Calculated properties

With rev-vdW-DF2//r2SCAN+rVV10, we obtain for the etch step (*O)SiF3 + ClF3(g) → *OClF2 + SiF4(g) (ClF3 breaking the last Si-O back bond; once the site has reacted with 2 HF) on low-cristobalite SiO2(101) carrying 4.9 single silanol (≡Si–OH) sites per nm² (1.63 nm² cell) (remark: not checked against measurements; a better way to the gas may need less) a desorption energy of the gaseous product of 0.22 eV.

Calculations on the ligand-exchange pathway from HfCl4 + GeH4 to HfHCl3 + GeH3Cl in the gas phase with transition-state theory with Eckart tunneling on ωB97M-V//ωB97X-D3(BJ) (remark: not checked against measurements) yield a log10 of the rate constant in cm³ molecule⁻¹ s⁻¹ (100 °C, high-pressure limit) of -33.5, a log10 of the rate constant in cm³ molecule⁻¹ s⁻¹ (200 °C, high-pressure limit) of -29.1, a log10 of the rate constant in cm³ molecule⁻¹ s⁻¹ (300 °C, high-pressure limit) of -26.3 and a log10 of the rate constant in cm³ molecule⁻¹ s⁻¹ (400 °C, high-pressure limit) of -24.3.

With binary-encounter-Bethe (BEB) theory on G0W0 levels//ωB97X-D3(BJ), we obtain for gaseous RhCp(thf) (name: (cyclopentadienyl)(tetrahydrofuran)rhodium) (remark: not checked against measurements) an electron-impact ionization rate coefficient (Maxwellian electrons, kT = 2 eV) of 3.2e-15 m³/s, an electron-impact ionization rate coefficient (Maxwellian electrons, kT = 3 eV) of 1.5e-14 m³/s, an electron-impact ionization rate coefficient (Maxwellian electrons, kT = 5 eV) of 6.8e-14 m³/s and an electron-impact ionization rate coefficient (Maxwellian electrons, kT = 10 eV) of 2.8e-13 m³/s.

With ωB97M-V/SMD//B3LYP-D4, we obtain for the intermediate in the aqueous cleavage of the In-As bond of In(OH)2(H2O)-AsH2 (a cluster model of InAs) by water (4 further explicit waters, in pure water, hydrolysis; at this point: with the bond whole and no new group other than water on the metal) a In-As Wiberg bond order (bond to the leaving group) of 0.47, an intrinsic atomic orbital charge on the central In of 1.47 e and an intrinsic atomic orbital charge on the leaving As of 0.29 e.

Calculations on Al(acetylacetonato)(CH3) on a (100)-oriented Rh substrate (acac: acetylacetonate) with rev-vdW-DF2 (remark: this method missed its lab check) yield a formation energy (against Al(s), CH4(g), H2O(g) and H2(g)) of 1.38 eV.

Calculations on bare Ta(110) following chlorine adsorption, 19.6 × 10¹⁴ cm⁻² Cl added (0.92 nm² cell) with r2SCAN+rVV10 (remark: a rebuilt layer, which a real surface needn't reach; from a provisional projection) yield a mean Cl-Ta ICOHP (added Cl bonded to 1 Ta) of -5.75 eV and a mean Cl-Ta bond order ICOBI (added Cl bonded to 1 Ta) of 1.05.

Calculations on vanadium at the Os position in OsAl [Pm-3m] (rich limits set by the pure elements or spontaneous vacancies, ignoring other compounds) with RPBE on r2SCAN geometries (remark: not checked against measurements) yield a solution energy (Os-rich, V from bulk V) of 0.34 eV and a solution energy (Al-rich, V from bulk V) of -0.39 eV.

With LC-ωPBE-D3(BJ)/SMD//B3LYP-D4, we obtain for the oxidation of the Si–H bond in the silicon cluster model Si(SiH3)3–H by aqueous H2O2 (no further explicit waters, etchant at 1 mol/L, one-step oxidation) (remark: this method missed its lab check; a closed shell was kept, though an open one is lower) a Gibbs energy of the transition state relative to the separated reactants (Si-O forms, H-O forms, Si-H breaks, O-O breaks and H transfer, 25 °C) of 210.6 kJ/mol.

Calculations on a Zn atom (neighbours O at 1.93, 1.97, 2.04 and 2.16 Å; nearest metal Zn at 2.68 Å; 3.68 Å from the defect) at interstitial H (charge +1; as a hydroxyl; nearest metals Ga at 2.4 Å, In at 2.6 Å, Ga at 2.7 Å, Zn at 2.9 Å and Ga at 3.2 Å) in amorphous multicomponent oxide with In, Ga and Zn cations in a mole ratio of 1:3:2 with HSE06 ΔSCF on r2SCAN geometries (remark: not checked against measurements; a learned potential made the glass; without the cell's charged background, about 0.2 eV higher per unit of positive charge) yield a core-level Zn 2p binding-energy shift (relative to its element's mean in the defect-free film) of 0.21 eV.

With PBEsol on HSE06 geometries, we obtain for Al on Hf's site next to C on O's site in HfZrO4 [Pc] (polar orthorhombic phase, Hf and Zr in alternate (001) planes, charge 0, spin 1/2, on the O site with 2 Hf and 1 Zr at a mean 2.11 Å, about C1 symmetry, nucleus: O with 1 C at 1.47 Å, 1 Hf at 2.11 Å and 2 Zr at 2.25 to 2.78 Å, 1.47 Å from the atom with the most spin) an isotropic ¹⁷O hyperfine coupling a of -0.77 MHz, an axial ¹⁷O hyperfine coupling b (A∥ = a + 2b) of -11.1 MHz, a quadrupole coupling eQVzz/h of ¹⁷O of -6.73 MHz and a net spin on the atom (in its Voronoi cell) of 0.069 electrons.

Calculations on the reaction Si-H* + PCl3 → Si-PCl2* + HCl (ligand exchange on a hydrogen-ended surface) on 2×1-reconstructed Si(100) surface with each dimer atom capped by a single hydrogen atom (1.18 nm² cell) with transition-state theory on rev-vdW-DF2//r2SCAN+rVV10 (remark: not checked against measurements; a lower path may exist) yield a log10 of the rate constant of crossing the barrier in s⁻¹ (from the adsorbed state, 300 °C) of -1.0 and a log10 of the rate constant of crossing the barrier in s⁻¹ (from the adsorbed state, 400 °C) of 1.1.

With HSE06 (partly with r2SCAN force constants) + T-matrix and Boltzmann transport, we obtain for Er at the In position in indium gallium zinc oxide [R3m] (ordered model, neutral, 1e20 defects/cm³) (remark: the same calculation in r2SCAN missed its lab check; the real, disordered material conducts heat much less well) a lattice thermal conductivity at 300 K (along c) of 16.0 W/(m K).